Q: What does r²SCAN-L give for the point defect As_S× (site 1 of 2) in AgSAsO [P2₁] (32-atom cell, from the pure elements) (remark: doubtful: it includes the strain energy of another functional's geometry)?
A: The formation energy E_f is 1.44 eV.